We ran r2SCAN ΔSCF on an O atom (neighbours Zn at 1.92 Å (which has 4 O), Zn at 1.96 Å (4 O), In at 2.27 Å (5 O), In at 2.27 Å (6 O); 2.49 Å from the defect) at an O vacancy (charge +2; the missing O was bonded to 2 In and 1 Zn; nearest metals In at 2.2 Å, Zn at 2.5 Å, Ga at 2.9 Å, In at 3.4 Å and Zn at 3.5 Å) in a-InGaZnO4 obtained at a quenching rate of 3 K ps⁻¹ (remark: not checked against measurements; a learned potential made the glass; without the cell's charged background, about 0.2 eV higher per unit of positive charge) and found that its XPS chemical shift ΔE_b of the O 1s level relative to its mean in the defect-free film is 0.37 eV.
We ran r2SCAN+rVV10//rev-vdW-DF2 on H2O* → OH* + H* on the Si-terminated tetragonal MoSi2(112) surface (remark: the same calculation in rev-vdW-DF2 missed its lab check) and found that its intrinsic activation energy of the surface step, from the adsorbed reactant is 0.43 eV and its transition-state energy referenced to the vapour-phase reactant is -0.13 eV.
We ran r²SCAN on an O atom (bonded to 1 Ga and 3 Zn; 3.02 Å from the defect) at an O vacancy (charge +2; the missing O was bonded to 2 Ga and 2 Zn; nearest metals Zn at 2.4 Å, Ga at 2.4 Å, Zn at 2.5 Å, Ga at 3.0 Å and Zn at 3.1 Å) in amorphous In-Ga-Zn-O (In:Ga:Zn = 1:3:6) (remark: not checked against measurements; a learned potential made the glass; without the cell's charged background, about 0.2 eV higher per unit of positive charge; with the core hole its sign may differ) and found that its O 1s BE shift (initial state only) vs. mean O BE of the defect-free film is -0.05 eV and its initial-state ΔBE(O 1s) vs. the same atom without the defect is -0.22 eV.
We ran r2SCAN-D4/SMD//B3LYP-D4 on Ge-Ge bond cleavage by F⁻ in the germanium cluster model GeHF2-GeH3 in water (3 further explicit waters, etchant at 1 mol/L, associative path) (remark: this method missed its lab check) and found that its relative Gibbs energy of TS4 (hydrogen transfer, 25 °C, separated reactants taken as zero) is 94.0 kJ mol⁻¹ and its G_rel of the product complex (25 °C, reference: infinitely separated reactants) is -11.5 kJ mol⁻¹.
When a surface Ir atom (bonded to 9 Ir, and to C of the adsorbate; 1.1 Å below the adsorbate-free surface's top heavy atom; one of 2 alike) beside reacted InMe3 (split into CH3In (on Ir) and 2 × CH3 (on Ir)) on Ir(111), with a quarter layer of O in fcc hollows (2×2) (coverage 0.98 per nm²) is calculated with r2SCAN ΔSCF on r2SCAN+rVV10 geometries (remark: its lab check passed, but had no case like this; other products may be lower), the Ir 4f7/2 BE (vs. E_F, one-point calibration to experiment) is 60.37 eV, the Ir 4f7/2 CLS relative to the substrate component is -0.44 eV, the initial-state term of ΔE_B(Ir 4f7/2) relative to the substrate line is -0.56 eV and the final-state term of ΔE_B(Ir 4f7/2) relative to the substrate peak is 0.12 eV.
When gaseous BH(NEt2) (name: (diethylamido)hydridoboron) is calculated with r2SCAN-D4//ωB97X-D3(BJ) (remark: not checked against measurements), the vertical ionization energy is 7.50 eV and the IE_ad is 6.19 eV.
When a single vacancy neighboring a single vacancy in α-germanium (at the measured lattice, charge -1, spin 1/2, about Cs symmetry, nucleus: Ge with 4 Ge at 2.45 to 2.50 Å, 2.5 Å from the atom with the most spin, mean of 2 alike, the lower in isotropic coupling's size of 2 such) is calculated with HSE06 (remark: this charge is never the stable one; may be spin-contaminated), the N↑ − N↓ in the atom's Voronoi cell is 0.048 electrons, the local s-channel spin population (PAW-sphere projection) is 0.003 electrons, the net p-electron spin within the atom's projector augmented-wave sphere is 0.022 electrons and the atomic d spin population ρ_d (PAW sphere) is 0.001 electrons.
When gaseous SnMeEt (name: ethyl(methyl)tin) is calculated with ωB97M-V//ωB97X-D3(BJ), the ground-state multiplicity is 1.
When an F atom (in CHF2; bonded to C; one of 2 alike) of reacted CF2 (turned into CHF2 (with H from the slab, on O)) on Si(100)-2×1 surface saturated with H–Si–Si–OH dimers, all oriented the same way within a row (coverage 0.85 per nm²) is calculated with r2SCAN ΔSCF on r2SCAN+rVV10 geometries (remark: not checked against measurements; other products may be lower), the F 1s XPS chemical shift referenced to the F atom bonded to C in the free CF2 molecule is -4.09 eV, the initial-state contribution to the F 1s core-level shift relative to F bonded to C in gas-phase CF2 is -2.19 eV and the final-state contribution to the F 1s core-level shift relative to F bonded to C in gas-phase CF2 is -1.90 eV.
We ran DLPNO-CCSD(T)/CBS//B3LYP-D4 plus ωB97M-V/SMD solvation on the aqueous cleavage of the Si-N bond of SiF3-N(SiH3)2 (a cluster model of silicon nitride) by water (3 further explicit waters, in pure water, associative path) (remark: this method missed its lab check; the change with temperature is unreliable; ωB97M-V's Si-N barriers are far below those from measured etch rates) and found that its log10 of the reaction rate per bond in 1/s from the Eyring equation for pure water at 80 °C is 4.5 and its log10 of the reaction rate per bond in 1/s from the Eyring equation for pure water at 160 °C is 4.3.
When Lu-doped wurtzite Al0.83Sc0.17N with Lu on 4.17% of cation sites (stress-free, one quasi-random Al38Sc8Lu2N48 cell, single domain) is calculated with r2SCAN+rVV10 (remark: this method missed its lab check), the piezoelectric charge coefficient (d33) is 11.3 pm/V, the piezoelectric charge coefficient (d31) is -4.4 pm/V, the piezoelectric charge coefficient (d15) is -2.9 pm/V and the d33,f (clamped film, along c) is 7.23 pm/V.
We ran rev-vdW-DF2//r2SCAN+rVV10 on the reaction HfCl4 → HfCl3* + Cl* on clean Mo(110) (1.12 nm² cell) (remark: r2SCAN+rVV10 missed its lab check on barriers; an unconfirmed saddle) and found that its ΔE‡ (from the adsorbed state) is 0.04 eV and its E_TS − E(separated reactants) is -2.84 eV.
We ran r2SCAN+rVV10 on oxygen-deficient Ga-doped rutile TiO2 (2 Ti-site Ga and 1 O vacancy in 8 f.u.) (lowest arrangement found, (110) film at +2% biaxial strain, space group P1) (remark: not checked against measurements; for one orientation of the dopants) and found that its strain energy relative to the unstrained cell is 31.0 meV per formula unit and its average in-plane stress σ_avg (> 0 for tension) is 7.4 GPa.
When an O atom (bonded to C, and to Hf of the surface) of intact adsorbed CF3COOH on amorphous HfO2 bearing 6.7 OH groups per square nanometer (coverage 0.84 per nm²) is calculated with r2SCAN ΔSCF on r2SCAN+rVV10 geometries (remark: not checked against measurements; one small patch, and a learned potential made the glass; at best metastable, as a reacted form is lower; a bond of the surface opens), the O 1s XPS chemical shift referenced to the O atom bonded to C in the free CF3COOH molecule is -3.54 eV, the initial-state contribution to the O 1s core-level shift relative to O bonded to C in gas-phase CF3COOH is -1.72 eV and the final-state contribution to the O 1s core-level shift relative to O bonded to C in gas-phase CF3COOH is -1.82 eV.
When gaseous Nb(NH2)2⁺ (triplet, cation of: diamidoniobium) is calculated with PBE0-D3(BJ)//ωB97X-D3(BJ) (remark: the singlet is spin-contaminated, so the true gap is probably about twice this), the triplet-to-singlet electronic energy change is 0.29 eV.
We ran rev-vdW-DF2 on the reaction Mo((CH3)3CNH)((CH3)3CN)(NH)* → Mo((CH3)3CN)2(NH)* + H* on Mo/N-terminated β-Mo2N(001) and found that its N–H distance in the transition state, breaking bond is 1.41 Å, its ν_imag of the transition state (magnitude, slab frozen) is 1233 1/cm, its Q_ads^TS (Bader, net) is -1.16 e and its ZPVE correction to the forward barrier height is -0.19 eV.